| Crystal | Space group | Theory | Mo–neighbour distance averaged over the 8 closest atoms [Å] |
|---|---|---|---|
| ordered V3Mo0.5W1.5 | Amm2 | r2SCAN | 2.641 |